Relaxed structures from a DFT study of an O vacancy near the interface of amorphous La2O3 on amorphous HfO2

They can include metastable forms and reference structures, such as a clean host or a free molecule. Learned potentials proposed many of the starting structures, and made any amorphous part.

A periodic cell (Hf40La36O133, charge +1, net moment 1 μB), relaxed in r2SCAN:
209
Lattice="11 0 0 0 11 0 0 0 24.8596" pbc="T T T"
La 1.965 9.233 0.069
O 4.454 6.18 0.321
Hf 9.659 7.132 0.268
O 8.253 2.213 0.382
La 1.227 4.787 0.427
O 0.559 7.439 0.815
La 7.603 10.608 0.884
O 0.798 10.934 0.919
La 4.478 2.005 1.004
O 8.898 8.584 1.371
O 0.285 3.046 1.532
La 7.538 4.383 1.466
O 5.946 8.567 1.567
O 9.42 5.71 1.715
O 2.833 8.645 2.073
O 5.908 0.557 2.283
O 4.028 3.673 2.499
La 4.046 5.972 2.907
La 0.714 0.683 3.076
O 1.544 5.649 3.088
O 6.415 5.774 3.193
La 7.784 7.708 3.221
O 9.411 0.112 3.345
La 0.766 7.839 3.252
La 4.58 9.698 3.267
O 8.112 3.442 3.506
La 10.55 4.192 3.613
O 3.135 0.507 3.857
La 7.524 1.227 3.999
O 9.693 7.583 4.475
O 0.875 9.838 4.509
O 0.922 2.535 4.568
La 3.429 2.741 4.608
O 6.72 9.264 4.579
O 3.92 7.989 4.9
O 4.202 4.949 5.144
O 5.762 2.27 5.314
La 6.569 4.473 5.305
La 9.75 9.953 5.682
O 9.993 4.265 5.841
La 2.571 10.524 6.126
O 8.424 0.838 6.155
O 0.728 7.508 6.55
La 5.719 8.22 6.512
La 2.735 6.436 6.562
O 7.241 6.277 6.654
La 9.678 6.399 6.695
O 2.723 1.89 6.806
La 0.371 2.614 6.943
O 5.032 10.43 7.06
O 0.46 10.889 7.148
La 6.543 1.18 7.419
O 1.62 4.536 7.73
O 9.171 8.723 7.696
O 3.086 8.617 7.777
O 6.39 3.466 7.944
O 4.471 5.694 8.106
La 3.836 3.408 8.312
La 0.648 8.869 8.492
La 7.104 5.33 9.004
O 9.416 5.644 8.955
O 5.898 8.122 9.002
La 4.294 9.955 9.319
O 7.392 0.255 9.538
O 4.448 1.341 9.524
O 0.117 2.489 9.498
La 7.961 8.913 9.703
La 0.548 5.004 9.956
O 1.696 7.101 9.971
O 2.041 10.375 9.959
La 3.973 6.603 10.115
La 9.73 0.741 10.262
O 2.813 3.913 10.418
O 10.279 9.51 10.399
La 2.063 1.489 10.747
O 6.009 4.152 11.002
La 6.083 1.801 11.252
O 3.933 8.583 11.571
La 1.351 8.864 11.788
O 8.374 1.329 12.05
O 0.088 1.28 12.217
O 7.776 9.623 12.248
O 3.846 1.62 12.336
O 8.389 5.339 12.272
O 10.866 7.131 12.348
O 0.91 4.646 12.446
O 4.388 5.845 12.365
Hf 6.464 5.083 12.776
La 3.135 3.881 12.875
La 9.595 3.351 12.982
La 8.705 7.614 13.013
O 2.056 10.73 13.221
O 7.125 3.203 13.34
Hf 4.287 7.661 13.335
Hf 8.091 0.047 13.568
O 6.042 0.716 13.567
O 6.31 7.136 13.614
O 2.272 7.481 13.587
Hf 0.762 6.184 13.837
Hf 3.899 0.344 13.982
O 9.884 9.917 14.122
Hf 0.438 0.596 14.152
O 4.441 9.415 14.416
O 9.596 1.553 14.528
O 5.253 4.393 14.464
O 1.348 2.322 14.608
O 10.608 4.57 14.757
O 2.402 5.04 14.896
O 4.187 2.001 15.028
Hf 6.275 2.413 14.967
O 7.904 5.818 14.971
O 10.326 7.255 15.002
O 7.665 8.94 15.441
O 4.5 7.046 15.451
O 7.521 0.753 15.635
Hf 6.587 7.121 15.734
O 2.728 10.873 15.879
Hf 1.151 3.723 16.004
Hf 9.731 8.942 16.045
O 8.072 3.29 16.065
Hf 4.17 4.898 16.119
O 10.996 0.063 16.197
Hf 9.432 5.465 16.197
O 5.143 0.041 16.448
Hf 3.97 9.103 16.404
Hf 9.281 1.465 16.679
O 5.453 3.03 16.86
O 2.946 3.442 16.87
O 0.456 5.694 16.88
Hf 6.846 10.254 17.02
O 8.782 7.228 17.095
Hf 3.781 1.539 17.161
O 10.677 2.943 17.166
O 5.95 5.582 17.222
O 2.25 8.388 17.18
O 5.763 8.451 17.225
O 8.837 10.443 17.418
Hf 1.461 10.369 17.538
O 3.368 6.062 17.625
O 10.874 8.963 17.726
Hf 7.113 3.679 17.852
O 1.858 1.407 18.014
O 8.762 4.897 18.067
O 7.883 1.819 18.204
O 3.507 10.345 18.242
Hf 1.458 6.649 18.291
O 1.438 4.519 18.995
Hf 4.853 6.272 18.963
O 6.261 10.338 18.969
O 10.114 1.078 19.074
O 4.625 1.714 19.127
Hf 0.585 2.648 19.165
Hf 8.903 6.551 19.195
O 8.487 8.534 19.242
Hf 9.867 10.038 19.308
O 10.877 6.981 19.649
O 0.947 10.354 19.555
O 6.862 6.532 19.662
O 4.457 4.58 19.839
O 7.036 3.447 19.857
Hf 4.485 10.817 19.929
O 2.721 6.666 20.081
O 4.786 7.972 20.067
Hf 6.691 8.65 20.147
Hf 8.448 1.886 20.332
O 9.958 3.311 20.32
O 1.729 2.622 20.843
Hf 5.261 2.862 20.784
Hf 2.44 4.696 20.813
O 8.506 10.796 20.778
O 3.169 9.682 21.146
O 10.359 9.148 21.227
O 9.083 5.891 21.29
O 5.756 9.988 21.396
O 0.656 5.226 21.496
Hf 1.237 9.982 21.466
O 4.137 1.087 21.643
O 6.723 1.707 21.631
Hf 3.614 7.678 21.826
O 7.568 7.987 21.81
Hf 10.842 7.049 21.911
O 3.732 3.527 22.037
Hf 10.136 4.061 22.288
O 6.125 4.268 22.294
O 9.104 2.221 22.425
O 1.551 8.154 22.415
Hf 7.361 5.973 22.469
Hf 8.589 9.611 22.519
O 2.993 5.878 22.581
O 1.105 0.454 22.711
O 5.379 6.718 22.678
Hf 2.468 2.058 22.828
Hf 5.007 10.742 23.105
O 9.719 8.113 23.331
O 0.665 3.148 23.378
O 8.404 4.432 23.421
Hf 7.285 2.608 23.458
Hf 4.502 4.821 23.598
O 4.115 8.857 23.643
O 10.634 5.77 23.668
O 6.704 9.478 23.83
O 9.109 10.761 23.973
O 3.388 0.628 24.12
O 6.08 1.019 24.184
O 3.081 3.458 24.412
O 7.429 6.662 24.425
La 10.493 1.488 24.614
Hf 5.691 7.777 24.625
O 5.856 3.654 24.744

A periodic cell (Hf40La36O133, charge -1, net moment 1 μB), relaxed in r2SCAN:
209
Lattice="11 0 0 0 11 0 0 0 24.8596" pbc="T T T"
La 1.93 9.207 0.045
O 4.418 6.177 0.3
Hf 9.595 7.104 0.304
O 8.255 2.192 0.368
La 1.162 4.777 0.497
O 0.509 7.438 0.803
La 7.606 10.559 0.934
O 0.682 10.846 0.883
La 4.367 1.952 1.109
O 8.828 8.504 1.445
O 0.285 2.978 1.55
La 7.488 4.356 1.509
O 9.472 5.581 1.65
O 5.879 8.578 1.571
O 2.834 8.585 2.018
O 5.967 0.584 2.252
O 3.976 3.753 2.451
La 4.018 6.035 2.864
La 0.703 0.762 2.996
O 1.462 5.664 3.046
O 6.351 5.759 3.06
O 3.195 0.818 3.202
La 0.736 7.893 3.218
La 4.507 9.78 3.19
O 9.405 0.155 3.394
La 7.673 7.709 3.418
O 8.074 3.458 3.57
La 10.5 4.185 3.658
La 7.451 1.197 4.073
O 9.746 7.76 4.433
O 6.638 9.502 4.479
O 1.032 9.941 4.456
O 0.913 2.539 4.586
La 3.402 2.8 4.564
O 3.944 8.084 4.861
O 4.134 4.99 5.093
O 5.692 2.291 5.314
La 6.505 4.537 5.347
La 9.817 10.038 5.67
O 7.29 6.714 5.769
O 10.017 4.368 5.878
O 8.428 0.865 6.215
La 2.593 10.599 6.17
La 2.699 6.516 6.525
La 5.724 8.388 6.465
O 0.642 7.548 6.559
La 9.563 6.532 6.651
O 2.738 1.96 6.808
La 0.408 2.69 6.992
O 5.051 10.592 7.048
O 0.502 10.876 7.159
La 6.612 1.309 7.534
O 1.678 4.57 7.722
O 2.994 8.837 7.66
O 9.083 8.774 7.654
O 6.454 3.708 7.778
O 4.349 5.865 7.989
La 3.885 3.517 8.281
La 0.622 8.874 8.508
O 5.804 8.293 8.934
O 9.616 5.91 8.983
La 4.32 10.094 9.293
O 0.286 2.392 9.44
O 4.567 1.448 9.469
La 7.655 4.818 9.503
O 7.311 0.055 9.601
La 7.951 8.731 9.747
La 0.703 5.09 9.979
O 1.885 7.158 9.975
O 2.05 10.383 9.987
La 4.317 6.698 10.076
La 9.656 0.792 10.214
O 2.872 3.913 10.405
O 10.215 9.506 10.394
La 2.051 1.513 10.734
O 5.905 4.072 11.127
O 7.178 6.527 11.18
La 6.194 1.724 11.284
O 4.009 8.629 11.604
La 1.4 8.83 11.74
O 8.421 1.159 12.162
O 0.123 1.261 12.247
O 3.873 1.586 12.335
O 10.865 7.045 12.285
O 1 4.599 12.444
O 4.429 5.904 12.374
O 7.714 9.516 12.36
Hf 6.465 5.165 12.744
La 3.251 3.894 12.798
La 9.704 3.176 12.967
La 8.693 7.565 12.963
O 7.249 3.295 13.345
O 2.085 10.67 13.256
Hf 4.284 7.697 13.36
O 6.075 0.744 13.618
O 2.265 7.473 13.582
O 6.286 7.186 13.704
Hf 8.088 10.932 13.665
Hf 0.778 6.138 13.8
Hf 3.923 0.36 13.985
O 9.933 9.848 14.147
Hf 0.473 0.518 14.171
O 5.285 4.409 14.448
O 4.466 9.436 14.452
O 9.616 1.464 14.585
O 1.349 2.262 14.639
O 10.633 4.531 14.736
Hf 6.333 2.464 14.934
O 2.426 5.017 14.883
O 7.931 5.818 14.863
O 4.221 2.011 15.032
O 10.334 7.203 14.98
O 7.679 8.985 15.437
O 4.495 7.057 15.499
O 7.517 0.788 15.694
Hf 6.62 7.123 15.746
O 2.747 10.879 15.909
Hf 1.173 3.7 15.982
Hf 9.739 8.867 16.042
O 8.121 3.334 16.073
Hf 4.178 4.896 16.101
O 0.03 0.036 16.227
Hf 9.41 5.393 16.152
Hf 3.997 9.096 16.427
O 5.149 0.028 16.491
Hf 9.322 1.431 16.696
O 5.487 3.026 16.847
O 2.961 3.432 16.871
O 0.426 5.668 16.883
O 8.716 7.178 17.035
Hf 6.864 10.27 17.049
Hf 3.796 1.533 17.158
O 10.708 2.918 17.169
O 5.961 5.571 17.219
O 2.263 8.369 17.178
O 5.801 8.453 17.241
O 8.866 10.424 17.425
O 3.36 6.027 17.627
Hf 1.477 10.337 17.551
O 10.879 8.905 17.724
Hf 7.129 3.658 17.867
O 1.881 1.381 18.046
O 8.777 4.878 18.069
O 7.904 1.808 18.213
Hf 1.444 6.622 18.282
O 3.515 10.304 18.273
O 1.437 4.503 18.998
Hf 4.847 6.247 18.96
O 6.273 10.339 18.995
O 10.128 1.049 19.09
O 4.636 1.702 19.131
Hf 0.593 2.63 19.165
Hf 8.902 6.52 19.196
O 8.478 8.505 19.214
Hf 9.866 10.005 19.309
O 10.867 6.952 19.644
O 0.941 10.304 19.557
O 6.856 6.506 19.659
O 4.453 4.559 19.844
O 7.039 3.43 19.872
Hf 4.488 10.806 19.945
O 2.717 6.65 20.076
O 4.784 7.951 20.061
Hf 6.687 8.627 20.141
O 9.957 3.288 20.321
Hf 8.448 1.861 20.352
O 1.723 2.609 20.848
Hf 5.257 2.848 20.8
Hf 2.432 4.686 20.822
O 8.503 10.763 20.777
O 10.347 9.114 21.236
O 3.163 9.664 21.154
O 9.068 5.873 21.278
O 5.75 9.958 21.409
O 0.644 5.21 21.495
Hf 1.229 9.95 21.469
O 6.715 1.682 21.637
O 4.132 1.07 21.65
Hf 3.619 7.656 21.829
O 7.562 7.959 21.797
Hf 10.821 7.025 21.938
O 3.716 3.504 22.044
Hf 10.123 4.042 22.29
O 6.095 4.25 22.296
O 9.092 2.195 22.423
O 1.541 8.128 22.421
Hf 7.338 5.946 22.466
Hf 8.562 9.582 22.532
O 2.992 5.86 22.568
O 1.081 0.437 22.692
O 5.371 6.708 22.674
Hf 2.45 2.047 22.841
Hf 4.991 10.727 23.12
O 0.643 3.127 23.375
O 8.383 4.407 23.395
O 9.691 8.091 23.353
Hf 7.254 2.579 23.49
Hf 4.478 4.779 23.629
O 4.104 8.837 23.643
O 10.61 5.753 23.659
O 6.698 9.447 23.836
O 9.074 10.738 23.978
O 3.348 0.597 24.117
O 6.051 0.994 24.199
O 3.046 3.439 24.418
O 7.408 6.635 24.422
La 10.459 1.462 24.585
Hf 5.676 7.762 24.636
O 5.84 3.631 24.75

A periodic cell (Hf40La36O133, charge -2), relaxed in r2SCAN:
209
Lattice="11 0 0 0 11 0 0 0 24.8596" pbc="T T T"
La 1.917 9.212 0.046
O 4.419 6.182 0.304
Hf 9.591 7.109 0.308
O 8.249 2.202 0.371
La 1.162 4.791 0.519
O 0.498 7.45 0.824
La 7.609 10.573 0.945
O 0.689 10.868 0.875
La 4.358 1.963 1.116
O 8.807 8.512 1.431
La 7.473 4.363 1.519
O 0.277 2.985 1.553
O 5.867 8.582 1.572
O 9.457 5.587 1.655
O 2.828 8.6 2.013
O 5.954 0.596 2.247
O 4.001 3.764 2.461
La 4.027 6.054 2.883
La 0.69 0.777 2.992
O 1.466 5.641 3.008
O 6.351 5.772 3.058
O 3.186 0.836 3.211
La 4.498 9.794 3.182
O 9.38 0.18 3.345
La 0.76 7.884 3.252
La 7.675 7.716 3.414
O 8.072 3.471 3.577
La 10.486 4.188 3.669
La 7.431 1.212 4.074
O 9.751 7.767 4.418
O 1.017 9.951 4.436
O 6.642 9.527 4.455
O 0.901 2.546 4.589
La 3.395 2.829 4.576
O 3.949 8.076 4.823
O 4.133 5.015 5.108
O 5.68 2.321 5.306
La 6.505 4.553 5.38
O 7.29 6.743 5.748
La 9.805 10.053 5.659
O 10.007 4.386 5.884
La 2.582 10.647 6.147
O 8.413 0.866 6.192
La 5.725 8.43 6.436
O 0.644 7.539 6.534
La 2.717 6.539 6.585
La 9.558 6.548 6.664
O 2.737 1.99 6.815
La 0.41 2.715 7.019
O 5.032 10.627 7.004
O 0.49 10.9 7.129
La 6.612 1.324 7.545
O 9.09 8.794 7.622
O 2.972 8.883 7.609
O 1.693 4.595 7.739
O 6.49 3.712 7.773
O 4.378 5.869 8.026
La 3.89 3.534 8.321
La 0.61 8.892 8.492
O 5.798 8.376 8.863
O 9.649 5.939 9.003
La 4.287 10.118 9.265
O 4.595 1.453 9.442
O 0.292 2.35 9.42
La 7.692 4.822 9.518
O 7.319 0.077 9.592
La 7.935 8.737 9.745
O 1.876 7.198 9.937
La 0.746 5.157 10.009
O 2.033 10.386 9.975
La 4.541 6.713 10.118
La 9.658 0.79 10.209
O 2.85 3.858 10.419
O 10.208 9.482 10.379
La 2.028 1.514 10.756
O 6.978 6.644 11.011
O 5.876 4.08 11.086
La 6.211 1.71 11.275
O 4.028 8.631 11.614
La 1.411 8.805 11.719
O 8.423 1.106 12.176
O 0.112 1.282 12.24
O 3.875 1.569 12.332
O 10.877 7.026 12.265
O 1.019 4.598 12.447
O 4.381 5.899 12.389
O 7.697 9.464 12.35
Hf 6.436 5.115 12.736
La 3.259 3.88 12.806
La 9.617 3.193 12.929
La 8.668 7.46 12.896
O 7.187 3.236 13.321
O 2.064 10.665 13.256
Hf 4.276 7.684 13.367
O 6.063 0.698 13.626
O 2.255 7.476 13.594
O 6.283 7.149 13.695
Hf 8.063 10.869 13.653
Hf 0.777 6.124 13.796
Hf 3.908 0.342 13.973
Hf 0.446 0.534 14.149
O 9.926 9.86 14.17
O 5.296 4.399 14.485
O 4.458 9.425 14.466
O 9.614 1.493 14.584
O 1.384 2.243 14.64
O 10.631 4.507 14.731
Hf 6.32 2.418 14.939
O 2.422 5.012 14.892
O 7.916 5.783 14.895
O 4.223 1.986 15.033
O 10.311 7.178 14.959
O 7.666 8.972 15.441
O 4.495 7.044 15.508
O 7.519 0.766 15.697
Hf 6.621 7.103 15.737
O 2.761 10.868 15.924
Hf 1.171 3.681 15.965
Hf 9.725 8.833 16.023
O 8.117 3.316 16.07
Hf 4.172 4.891 16.107
Hf 9.409 5.368 16.149
O 0.043 0.081 16.233
Hf 4.004 9.087 16.439
O 5.16 0.018 16.517
Hf 9.328 1.423 16.665
O 5.488 2.992 16.861
O 2.958 3.419 16.873
O 0.425 5.669 16.883
O 8.719 7.166 17.037
Hf 6.873 10.252 17.057
Hf 3.796 1.521 17.161
O 10.711 2.913 17.18
O 5.956 5.554 17.239
O 2.263 8.362 17.179
O 5.804 8.434 17.256
O 8.875 10.428 17.426
Hf 1.475 10.335 17.538
O 3.36 6.025 17.642
O 10.873 8.905 17.696
Hf 7.131 3.639 17.863
O 1.883 1.371 18.067
O 8.773 4.868 18.071
O 7.936 1.806 18.223
Hf 1.443 6.618 18.28
O 3.513 10.294 18.284
O 1.436 4.508 19.008
Hf 4.854 6.243 18.963
O 6.274 10.336 19.003
O 4.632 1.697 19.141
O 10.147 1.037 19.163
Hf 0.59 2.63 19.167
Hf 8.9 6.516 19.188
O 8.472 8.502 19.207
Hf 9.868 9.995 19.305
O 0.945 10.26 19.545
O 10.861 6.96 19.641
O 6.862 6.502 19.681
O 7.032 3.42 19.871
O 4.448 4.561 19.855
Hf 4.487 10.803 19.948
O 2.712 6.656 20.088
O 4.787 7.95 20.063
Hf 6.688 8.63 20.149
O 9.951 3.301 20.324
Hf 8.453 1.856 20.356
Hf 5.254 2.845 20.803
Hf 2.43 4.69 20.828
O 8.485 10.748 20.778
O 1.721 2.615 20.854
O 10.341 9.118 21.241
O 3.16 9.666 21.161
O 9.069 5.88 21.282
O 5.742 9.955 21.418
O 0.641 5.218 21.502
Hf 1.225 9.951 21.465
O 6.713 1.682 21.645
O 4.129 1.071 21.656
Hf 3.615 7.658 21.828
O 7.565 7.964 21.806
Hf 10.814 7.03 21.941
O 3.714 3.506 22.052
Hf 10.122 4.046 22.29
O 6.091 4.253 22.297
O 9.093 2.197 22.428
O 1.536 8.133 22.423
Hf 7.334 5.948 22.46
Hf 8.559 9.589 22.539
O 2.988 5.865 22.577
O 1.078 0.441 22.684
O 5.367 6.714 22.673
Hf 2.445 2.051 22.845
Hf 4.986 10.732 23.126
O 0.641 3.132 23.376
O 8.38 4.411 23.389
O 9.696 8.103 23.362
Hf 7.249 2.585 23.492
Hf 4.473 4.785 23.634
O 10.606 5.762 23.665
O 4.1 8.841 23.651
O 6.696 9.455 23.841
O 9.071 10.748 23.983
O 3.342 0.603 24.121
O 6.045 1.001 24.203
O 3.042 3.448 24.427
O 7.404 6.637 24.416
La 10.453 1.476 24.587
Hf 5.675 7.769 24.637
O 5.836 3.636 24.75

A periodic cell (Hf40La36O133, charge -2), relaxed in r2SCAN:
209
Lattice="11 0 0 0 11 0 0 0 24.8596" pbc="T T T"
La 1.922 9.214 0.043
O 4.424 6.181 0.301
Hf 9.591 7.109 0.308
O 8.254 2.203 0.371
La 1.171 4.788 0.5
O 0.502 7.447 0.814
O 0.683 10.861 0.874
La 7.617 10.574 0.951
La 4.36 1.961 1.111
O 8.818 8.51 1.441
O 0.287 2.99 1.54
La 7.47 4.371 1.518
O 5.87 8.582 1.576
O 9.46 5.585 1.652
O 2.831 8.595 2.009
O 5.959 0.598 2.249
O 3.979 3.773 2.438
La 4.017 6.064 2.867
La 0.688 0.78 2.986
O 1.461 5.664 3.029
O 6.345 5.777 3.061
O 3.185 0.839 3.194
La 0.74 7.899 3.232
La 4.499 9.795 3.185
O 9.373 0.181 3.338
La 7.666 7.725 3.427
O 8.065 3.478 3.573
La 10.486 4.204 3.651
La 7.433 1.223 4.073
O 9.744 7.779 4.425
O 1.019 9.958 4.432
O 6.623 9.523 4.465
O 0.898 2.552 4.572
La 3.386 2.835 4.551
O 3.934 8.08 4.821
O 4.126 5.012 5.08
O 5.674 2.331 5.305
La 6.487 4.569 5.375
La 9.809 10.06 5.658
O 7.282 6.749 5.756
O 10.02 4.406 5.861
La 2.585 10.651 6.149
O 8.41 0.884 6.197
La 2.682 6.544 6.532
O 0.62 7.562 6.549
La 5.695 8.405 6.461
La 9.547 6.549 6.677
O 2.736 2 6.792
La 0.406 2.731 6.99
O 5.038 10.626 7.014
O 0.496 10.917 7.124
La 6.591 1.347 7.528
O 9.099 8.815 7.614
O 2.977 8.884 7.609
O 1.69 4.603 7.706
O 6.46 3.732 7.791
O 4.363 5.904 7.944
La 3.887 3.551 8.275
La 0.614 8.913 8.5
O 5.793 8.359 8.897
O 9.642 5.896 8.996
La 4.296 10.107 9.273
O 0.316 2.399 9.395
O 4.524 1.468 9.454
O 7.276 0.16 9.578
La 7.683 4.812 9.578
La 7.948 8.865 9.7
O 1.869 7.196 9.928
La 0.73 5.14 9.989
O 2.045 10.4 9.968
La 4.406 6.67 10.075
La 9.676 0.871 10.214
O 2.869 3.927 10.386
O 10.214 9.536 10.376
La 2.064 1.54 10.699
O 5.86 4.077 11.122
La 6.174 1.722 11.291
O 4.009 8.622 11.591
La 1.432 8.824 11.726
O 8.406 1.11 12.159
O 0.113 1.323 12.205
O 8.389 5.24 12.208
O 3.842 1.568 12.341
O 10.924 7.074 12.29
O 7.671 9.471 12.334
O 1.029 4.641 12.442
O 4.393 5.878 12.4
La 3.238 3.885 12.798
Hf 6.448 5.099 12.795
La 9.533 3.271 12.919
La 8.716 7.506 12.912
O 7.124 3.152 13.347
Hf 4.319 7.684 13.337
O 2.037 10.65 13.269
O 6.022 0.66 13.628
O 2.302 7.481 13.595
Hf 8.039 10.88 13.628
O 6.324 7.128 13.685
Hf 0.812 6.153 13.81
Hf 3.873 0.329 13.979
Hf 0.405 0.561 14.097
O 9.892 9.868 14.126
O 5.261 4.368 14.481
O 4.459 9.417 14.461
O 9.612 1.525 14.576
O 1.396 2.228 14.632
O 10.644 4.536 14.728
O 2.431 5.009 14.896
O 7.925 5.778 14.939
Hf 6.288 2.365 14.967
O 10.344 7.213 14.983
O 4.203 1.961 15.055
O 4.524 7.039 15.493
O 7.677 8.951 15.459
O 7.522 0.735 15.684
Hf 6.628 7.098 15.754
Hf 1.171 3.67 15.947
O 2.774 10.851 15.935
Hf 9.747 8.883 16.022
O 8.105 3.281 16.074
Hf 4.174 4.877 16.117
O 0.026 0.02 16.191
Hf 9.447 5.403 16.168
Hf 4.006 9.079 16.435
O 5.171 0.016 16.534
Hf 9.317 1.431 16.652
O 5.471 2.996 16.877
O 2.946 3.416 16.879
O 0.45 5.667 16.888
O 8.758 7.18 17.063
Hf 6.878 10.238 17.067
Hf 3.787 1.51 17.17
O 10.713 2.909 17.168
O 5.965 5.55 17.239
O 2.266 8.357 17.177
O 5.803 8.424 17.268
O 8.877 10.433 17.434
Hf 1.473 10.326 17.533
O 3.371 6.032 17.64
O 10.878 8.909 17.715
Hf 7.135 3.641 17.854
O 1.868 1.362 18.053
O 8.78 4.871 18.066
O 7.932 1.8 18.221
Hf 1.453 6.622 18.288
O 3.511 10.29 18.291
O 1.44 4.51 19.013
Hf 4.862 6.245 18.966
O 6.277 10.333 19.012
O 4.623 1.693 19.148
O 10.149 1.042 19.16
Hf 0.591 2.632 19.163
Hf 8.907 6.524 19.186
O 8.475 8.508 19.22
Hf 9.873 10.001 19.312
O 0.951 10.269 19.55
O 10.867 6.96 19.648
O 6.867 6.503 19.681
O 7.034 3.418 19.866
O 4.453 4.562 19.854
Hf 4.488 10.798 19.952
O 2.718 6.655 20.091
O 4.789 7.948 20.07
Hf 6.691 8.628 20.157
O 9.954 3.303 20.32
Hf 8.455 1.858 20.352
O 1.725 2.611 20.849
Hf 5.259 2.844 20.799
Hf 2.434 4.688 20.828
O 8.492 10.754 20.785
O 10.346 9.119 21.244
O 3.165 9.663 21.168
O 9.073 5.879 21.286
O 5.747 9.954 21.425
O 0.647 5.218 21.504
Hf 1.23 9.951 21.467
O 6.717 1.683 21.644
O 4.132 1.068 21.662
Hf 3.619 7.656 21.833
O 7.569 7.963 21.814
Hf 10.818 7.03 21.942
O 3.719 3.504 22.047
Hf 10.123 4.048 22.287
O 6.097 4.253 22.295
O 9.096 2.199 22.426
O 1.54 8.131 22.425
Hf 7.34 5.947 22.463
Hf 8.563 9.59 22.542
O 2.99 5.862 22.581
O 1.081 0.441 22.687
O 5.372 6.711 22.675
Hf 2.451 2.048 22.84
Hf 4.99 10.73 23.13
O 0.646 3.134 23.371
O 8.383 4.411 23.392
O 9.699 8.104 23.364
Hf 7.254 2.584 23.492
Hf 4.48 4.784 23.629
O 10.609 5.76 23.665
O 4.105 8.839 23.654
O 6.702 9.454 23.847
O 9.073 10.749 23.986
O 3.344 0.599 24.125
O 6.05 1.001 24.204
O 3.047 3.443 24.418
O 7.409 6.637 24.421
La 10.457 1.478 24.582
Hf 5.681 7.77 24.64
O 5.84 3.635 24.748
